Calculations on Rh(CH2CHCH2)2* + H* → Rh(CH2CHCH2)* + CH3CHCH2* on Rh(111) with rev-vdW-DF2 (remark: the saddle is only one stage's, and another may be higher; DFT didn't follow the whole path) yield a Rh-C bond length in the transition state (breaking bond) of 2.15 Å, a forming C-H bond distance at the TS of 1.63 Å, an imaginary frequency of the transition state (magnitude, rigid slab) of 794 cm⁻¹, a net adsorbate charge at the transition state from Bader analysis of 0.05 e and a zero-point energy correction to the forward activation energy of 0.04 eV.